* Ni5Au4 (I4/mmm): GGA-PBEsol enthalpy of formation 0.08 eV per atom
* SrCO3 (P21/m), (010) surface, 10.1 Å film: HSE06 electron affinity 1.57 eV
* SnSi5C6 (Cm), B substituting for Si (site 2 of 5), 1 in 15: GGA-PBEsol substitutional energy 2.60 eV
* Al₂CoRu₂(001) surface (I4/mmm, #139), thickness t = 14.0 Å: HSE06 vacuum work function 3.38 eV
* Al₂In₄P₃As₃ (Pmm2, #25), Sn substitutional on P (site 2 of 3), 1 of 6 replaced: r²SCAN+D3(BJ)+SOC substitutional energy 2.20 eV
* NiFe₂Mn (P6̄m2, #187): MEAM (force field) V/N 11.7 Å³ per atom
* BaMg2 (P63/mmc), neutral Mg vacancy (12-fold site), 36-atom cell, Ba-rich: SCAN (remark: doubtful: it includes the strain energy of another functional's geometry) defect formation enthalpy ΔHf 0.69 eV
* Zr3O (R-3c), Na substituting for Zr, 1 in 24: r²SCAN lattice constant a 5.659 Å, cell length c 15.60 Å, mean dopant-site bond length (CN = 2) 2.360 Å, relative change in mean atomic volume 0.148 %
* InSbS₄ (P2/m, #10), 2D sheet, 3L: LDA IP 6.46 eV
* Zn₃HgSTe₃(112̄0) surface (P3m1, #156), thickness t = 10.6 Å: r²SCAN calculated energy gap 1.48 eV
* scheelite-type WBaO₄, Ti substitutional on W, 1 of 8 replaced: r²SCAN substitutional energy 3.37 eV
* WTa₄(100) surface (I4/m, #87), thickness t = 10.9 Å: GAM surface energy γ 3.69 J/m²
* RuNb₂(101̄0) surface (P3̄m1, #164), thickness t = 3.9 Å: AM05 average DOS within approximately ±0.2 eV of the Fermi level 1.383 states/eV per atom
* TaScN₂ (P6₃/mmc, #194): r²SCAN average DOS within approximately ±0.2 eV of the Fermi level 0.019 states/eV per atom
* SnAg₃(100) surface (I4/mmm, #139), thickness t = 8.4 Å: GGA-PBEsol (remark: doubtful: the k-mesh, or the interpolation on it, may be too coarse) average DOS within approximately ±0.2 eV of the Fermi level 0.419 states/eV per atom
* Mg₁₇Ba₂ (R3̄m, #166), Sr substitutional on Ba, 1 of 4 replaced: MS2 average DOS within approximately ±0.4 eV of the Fermi level 0.504 states/eV per atom
* Pb4SSeTe2 (Cm): r²SCAN (remark: doubtful: it includes the strain energy of another functional's geometry) enthalpy of formation -0.56 eV per atom
* Mn₂TiO₆(101̄0) surface (P3̄1m, #162), thickness t = 4.1 Å: PBEsol+U (remark: not the ground state; doubtful: it includes the strain energy of another functional's geometry) surface energy γ 2.36 J/m²
* VZnLa₂O₆ (R3̄, #148): r²SCAN largest single-site spin moment (m_max) 0.834 μ_B
* Ag₂GeSSe₂ (Cmc2₁, #36): LDA average DOS within approximately ±0.4 eV of the Fermi level 0.154 states/eV per atom
* Co₂Fe₇ (P3̄m1, #164): GGA-PBEsol total magnetic moment per atom 2.28 μB per atom
* Sn₂CdPbTe₄(010) surface (C2/m, #12), thickness t = 11.1 Å: N12 IP 4.09 eV
* LuLiTe₂(112̄0) surface (P3̄m1, #164), thickness t = 8.4 Å: LDA (remark: doubtful: it includes the strain energy of another functional's geometry) surface energy γ 0.66 J/m²
* Al₃In₅As₈ (R3m, #160), Si substitutional on As (site 3 of 8), 1 of 24 replaced: GGA-PBEsol (remark: doubtful: it relaxed to a cell whose proportions differ from the given one's by over 8%) substitutional energy 1.69 eV
* Mo4Se7S (R3m), I substituting for Se (site 3 of 3), 1 in 14: r²SCAN+D3(BJ) lattice constant a 6.600 Å, cell length c 19.69 Å, mean dopant-site bond length (CN = 3) 2.807 Å, relative change in mean atomic volume 2.281 %
* Ru₃NbGe₂(110) surface (P4/mmm, #123), thickness t = 10.6 Å: MACE-MPA-0 (machine-learned potential) surface energy γ 1.60 J/m²
* Ru₂Cu₆Ni (Immm, #71): PET-OMat-S (machine-learned potential) bulk modulus K 169 GPa
* In₃Se₄ (P4̄3m, #215), Al substitutional on In, 16.7% Al doping: LDA average DOS within approximately ±0.4 eV of the Fermi level 0.293 states/eV per atom
* Ta₃CSe₃, neutral C-site vacancy in a sheet, 28-atom supercell, referenced to the pure elements: HSE06 (remark: doubtful: it includes the strain energy of another functional's geometry) defect formation enthalpy ΔHf 2.20 eV
* Sn₂GeSi(010) surface (P2₁/m, #11), H-terminated 4.3 Å slab: WC IP 4.84 eV
* CoPt2Ni, (100) film, about 9 Å thick ({110} on the underlying tetragonal axes): HISS calculated energy gap 0.00 eV
* Mg₄SrBa (F4̄3m, #216), neutral Sr interstitial, 24-atom supercell, referenced to the pure elements: r²SCAN defect formation enthalpy ΔHf 2.36 eV